Simulation summary

With r²SCAN, we obtain for La4Zn3In5 (Pm) a mean Bader effective charge QB of La of 1.34 e, a mean Bader effective charge QB of Zn of -0.54 e and a mean Bader effective charge QB of In of -0.75 e.
With r²SCAN, we obtain for BaIr4Ge6 (Fmm2) a mean Bader effective charge QB of Ba of 1.24 e, a mean Bader effective charge QB of Ir of -0.84 e and a mean Bader effective charge QB of Ge of 0.36 e.
With r²SCAN, we obtain for Ru2ZnB (Cmcm) a mean Bader effective charge QB of Ru of -0.12 e, a mean Bader effective charge QB of Zn of 0.30 e and a mean Bader effective charge QB of B of -0.06 e.
With r²SCAN+rVV10, we obtain for Mg2In5Bi5 (C2/m) a mean Bader effective charge QB of Mg of 1.46 e, a mean Bader effective charge QB of In of 0.20 e and a mean Bader effective charge QB of Bi of -0.79 e.